DFT results

formula & space group & functional & bulk elastic modulus [GPa] \\
\hline
Cr5B2As & I4/mcm & DFT (r2SCAN) & 141 \\
Al$_{8}$MnSc & Amm2 & DFT (r2SCAN) & 89 \\
Al$_{4}$Si$_{2}$C$_{5}$ & R-3m & r2SCAN+rVV10 & 188 \\
NiVSb & P6$_{3}$/mmc & DFT (r2SCAN) & 133 \\
Ti$_{2}$FeCoLa$_{4}$Ge$_{2}$N$_{6}$ & P-4m2 & DFT (r2SCAN) & 110 \\
CdBi$_{2}$Se$_{4}$ & R-3m & r2SCAN+rVV10 & 38 \\
ordered Ge$_{0.625}$Si$_{0.375}$O$_{2}$ & Cmmm & DFT (r2SCAN) & 273 \\
Fe7Ga4Al4 & P-43m & DFT-PBEsol & 179 \\
TaLaBa$_{2}$O$_{6}$ & C2/m & DFT (r2SCAN) & 131 \\
AlOsFe$_{2}$ & P4$_{2}$/mmc & DFT (r2SCAN) & 209 \\
CuMn$_{2}$ & I4/mmm & DFT (r2SCAN) & 106 \\
Fe$_{2}$LaSrHO$_{5}$ & P4/mmm & r2SCAN+U & 153 \\
Al$_{9}$Ga$_{6}$RuSc$_{16}$ & I4/mmm & DFT (r2SCAN) & 87 \\
L12 ZrIr3 & Pm-3m & DFT (r2SCAN) & 290 \\
Mn$_{3}$GeC & Pm-3m & DFT (r2SCAN) & 99 \\
V$_{2}$Fe$_{4}$CdO$_{12}$ & P6$_{3}$/mmc & r2SCAN+U & 146 \\